Computed values

## Ti<sub>4</sub>N<sub>4</sub>SO (Cm)
AM05 results
remark: doubtful: it includes the strain energy of another functional's geometry
energy of mixing from Ti2N2O and Ti2N2S in the Cmc21 structure: 4.832 meV/atom